Q: What does HSE give for a complex of a C substitutional and Co in an interstitial position (C(Si)–Coᵢ) in c-silicon (charge 0, spin 1/2, about C2v symmetry, nucleus: Co with 9 Si at 2.34 to 2.66 Å, part of the defect and with the most spin) (remark: transition-metal guests' couplings missed their lab check; the orbital term is left out, and may be large)?
A: The isotropic ⁵⁹Co hyperfine coupling a is -226 MHz and the axial ⁵⁹Co hyperfine coupling b (A∥ = a + 2b) is -133 MHz.

Q: What does DD-PBE0 on HSE06 geometries give for Co at the Hf position (CoHf) in monoclinic hafnia (space group P2₁/c) (charge -2, spin 3/2, about C1 symmetry, nucleus: Co with 6 O at 2.06 to 2.29 Å, part of the defect and with the most spin) (remark: transition-metal guests' couplings missed their lab check; the orbital term is left out, and may be large)?
A: The isotropic ⁵⁹Co hyperfine coupling a is -173 MHz and the axial ⁵⁹Co hyperfine coupling b (A∥ = a + 2b) is 16.3 MHz.